Calculated properties

gamma-Nb$_{4}$N$_{3}$ (space group I4/mmm), Na on the Nb site (NaNb) (5-fold site), 1 of 20 replaced by DFT-PBEsol → substitutional energy 1.79 eV
monoclinic Mo$_{2}$VTaS$_{6}$Se$_{2}$ (space group Pm) by HSE06+D3(BJ) → maximum local spin moment 1.529 Bohr magnetons
hexagonal Y$_{5}$Si$_{3}$ (space group P6$_{3}$/mcm), La on the Y site (LaY) (8-fold site), 1 of 20 replaced by DFT (r2SCAN) → density of electronic states g(E) within roughly 0.4 eV on either side of the Fermi level 0.571 states/eV per atom
hexagonal Ir$_{3}$Y$_{5}$ (space group P6$_{3}$/mcm), Lu on the Y site (LuY) (14-fold site), 1 of 20 replaced by BEEF-vdW → density of electronic states g(E) within roughly 0.4 eV on either side of the Fermi level 0.717 states/eV per atom
rhombohedral Ga$_{6}$Cu$_{8}$Ni (space group R$\bar{3}$) by hybrid DFT (HSE06) → density of electronic states g(E) within roughly 0.4 eV on either side of the Fermi level 0.233 states/eV per atom
tetragonal W$_{2}$B (tungsten hemiboride) (space group I4/mcm), Fe on the W site (FeW), dopant: Fe, 25% by DFT (r2SCAN) → a-axis lattice constant 5.487 Å, c-axis length 4.624 Å, average nearest-neighbor distance at the 15-coordinate dopant site 2.709 Å, ΔV$_{atom}$/V$_{atom}$ -5.400 %
triclinic Pt$_{3}$PdFe (space group P$\bar{1}$) by DFT-PBEsol → volume 14.4 Å^3/atom
cubic WSTe (space group F$\bar{4}$3m), (001) surface plane, 10.2 Å thin film by DFT-PBEsol → work function Φ 4.81 eV
MgVPd14 (space group P4/mmm) by DFT (r2SCAN) → density of electronic states g(E) within roughly 0.4 eV on either side of the Fermi level 1.124 states/eV per atom, spin polarization near E$_{F}$ 20.31 %, maximum local spin moment 1.692 Bohr magnetons
PbVAsO6 (space group P312), (11-20) surface, 5.0 Å film by r2SCAN+rVV10 → ionization potential 8.04 eV
orthorhombic Ti$_{2}$HfSb (space group Cmcm), (001) surface plane, 5.9 Å thin film by DFT (r2SCAN) → calculated band gap 0.00 eV
cubic GaCoFeCr (space group F$\bar{4}$3m), (110) surface plane, 6.0 Å thin film by vdW-DF (remark: doubtful) → density of electronic states g(E) within roughly 0.2 eV on either side of the Fermi level 1.129 states/eV per atom, spin polarization near E$_{F}$ 15.68 %, maximum local spin moment 1.567 Bohr magnetons